compound & symmetry & system & method & remark & decrease in the lattice contribution to the thermal conductivity at 300 K [%] & defect-induced thermal resistivity at 300 K [m K/kW] \\
\hline
aluminium nitride & - & ruthenium atom occupying an aluminum lattice site, charge state -2, 3 unpaired electrons, free-carrier scattering neglected, defect concentration 1 × 10²⁰ cm⁻³, directionally averaged & PBEsol (partly with r2SCAN force constants) + T-matrix and Boltzmann transport & the same calculation in r2SCAN missed its lab check on dopants that give free carriers; the defect's scattering is probably a little low; leaves out scattering by the defect's spin or reorientation & 69 & 7.1 \\
ZnInGaO4 & R3m & Gd on In's site, ordered model, neutral, 1e20 defects/cm³, averaged over directions & r2SCAN + T-matrix and Boltzmann transport & this method missed its lab check; the real, disordered material conducts heat much less well; probably a little high, from the phonon mesh & 9.3 & 4.3 \\
zinc telluride & - & silicon atom occupying a zinc lattice site, uncharged, Si shifted off its lattice site, akin to an interstitial next to a vacancy, 1E20 defects per cm³ & r2SCAN + T-matrix and Boltzmann transport & this method missed its lab check & 44 & 44 \\
zincblende boron monoarsenide & - & silicon in an interstitial position, defect conc. 1E20/cm³, charge 0 & r2SCAN + T-matrix and Boltzmann transport & this method missed its lab check; its structure depends on the supercell's size & 94 & 11 \\
3C-SiC & F-43m & Pb on C's site, charge +3, 3 unpaired electrons, no free-carrier scattering, 1e20 defects/cm³ & HSE06 (partly with r2SCAN force constants) + T-matrix and Boltzmann transport & the same calculation in r2SCAN missed its lab check on dopants that give free carriers; the defect's scattering is probably a little low; leaves out scattering by the defect's spin or reorientation; from a small supercell, whose images affect the defect strongly & 72 & 4.8 \\
elemental silicon & - & strontium on a lattice site, q = +1, spin 1/2, with off-center relaxation of Sr, defects at 1×10²⁶ m⁻³, phonon-electron scattering omitted & HSE06 (partly with r2SCAN force constants) + T-matrix and Boltzmann transport & the same calculation in r2SCAN missed its lab check on dopants that give free carriers; leaves out scattering by the defect's spin or reorientation; rough, as its spin state depends on the k-points; rough, as an atom is too loosely held to be harmonic & 73 & 16 \\
alpha-aluminium oxide & No. 167 & silicon in an interstitial position, defect charge +2, conc. 1E20 cm-3, w/o free-carrier scattering, directional avg. & PBEsol (partly with r2SCAN force constants) + T-matrix and Boltzmann transport & the same calculation in r2SCAN missed its lab check on dopants that give free carriers; the defect's scattering is probably a little low & 35 & 15 \\